Computed values

## Ti2N [P4_2/mnm], Ag impurity, rich limits from the elemental reference phases or the onset of spontaneous vacancy formation, neglecting secondary compound phases
RPBE on r²SCAN geometries results
remark: the same calculation in r2SCAN missed its lab check; this route is in doubt
equilibrium activation energy for diffusion by the Ti vacancy mechanism, relative to its most stable site (Ti-rich limit): 5.05 eV
equilibrium activation energy Q for diffusion via Ti vacancies in the N-rich limit, measured from its lowest-energy site: 3.28 eV

## TiSi2 [Fddd], dissolved Ru, rich limits set by the pure elements or spontaneous vacancies, ignoring other compounds
r²SCAN results
remark: this method missed its lab check; this route is in doubt
equilibrium activation energy for diffusion by the Ti vacancy mechanism, relative to its most stable site (Ti-rich limit): 8.03 eV
equilibrium activation energy Q for diffusion via Ti vacancies in the Si-rich limit, measured from its lowest-energy site: 6.44 eV

## Ti5Si3 [P6_3/mcm], W impurity, rich limits from the elemental reference phases or the onset of spontaneous vacancy formation, neglecting secondary compound phases
RPBE on r²SCAN geometries results
remark: the same calculation in r2SCAN missed its lab check
equilibrium activation energy for diffusion by the Ti vacancy mechanism, relative to its most stable site (Ti-rich limit): 5.53 eV
equilibrium activation energy Q for diffusion via Ti vacancies in the Si-rich limit, measured from its lowest-energy site: 4.33 eV

## TiN [Fm-3m], Ag impurity, rich limits from the elemental reference phases or the onset of spontaneous vacancy formation, neglecting secondary compound phases
optB86b-vdW on r²SCAN geometries results
remark: the same calculation in r2SCAN missed its lab check
equilibrium activation energy for diffusion by the Ti vacancy mechanism, relative to its most stable site (Ti-rich limit): 6.05 eV
equilibrium activation energy Q for diffusion via N vacancies in the Ti-rich limit, measured from its lowest-energy site: 3.46 eV
equilibrium activation energy Q for diffusion via Ti vacancies in the N-rich limit, measured from its lowest-energy site: 3.34 eV
equilibrium activation energy for diffusion by the N vacancy mechanism, relative to its most stable site (N-rich limit): 10.81 eV

## TiB2 [P6/mmm], dissolved Ag, rich limits set by the pure elements or spontaneous vacancies, ignoring other compounds
optB86b-vdW on r²SCAN geometries results
remark: the same calculation in r2SCAN missed its lab check; may not be converged with the cell's size; this route is in doubt
equilibrium activation energy for diffusion by the Ti vacancy mechanism, relative to its most stable site (Ti-rich limit): 11.37 eV
equilibrium activation energy Q for diffusion via Ti vacancies in the B-rich limit, measured from its lowest-energy site: 6.99 eV